Computed values

| compound | symmetry | system | functional | remark | density of states within about 0.2 eV of the Fermi energy [states/eV per atom] |
|---|---|---|---|---|---|
| iridium palladium nickel germanide (IrPd2NiGe2) | P-4m2 | (001) surface plane, 19.1 Å thick | r²SCAN+rVV10 | - | 0.408 |
| CrPAs | C2/m | (100) surface plane, 10.9 Å thick | r2SCAN meta-GGA | doubtful | 0.461 |
| aluminum niobium nitride (AlNbN2) | R-3m | (11-20) surface plane, 5.7 Å thick | DFT-LDA | - | 0.460 |
| Nb3Au2 | I4/mmm | (001) surface, 22.7 Å film | DFT-LDA | - | 0.775 |